Simulation summary

monoclinic Sn2GeSe6 (No. 12), 2D sheet, 3-layer stack | HSE | ionization potential 6.3 eV
trigonal TiMoN2 (10-10) surface (No. 164), 9.7 Å thin film | LDA | work function 4.5 eV
GaBNSb (P3m1), (11-20) surface, 8.6 Å film | GGA-PBEsol | surface energy 0.2 J/m²
L12 MnNi3 (111) surface (No. 221), 4.1 Å thin film | GGA-PBE | mean distance to the nearest neighbour 2.454 Å | distance between the film's outermost nuclei 2.266 Å | shortest distance between two atoms 2.430 Å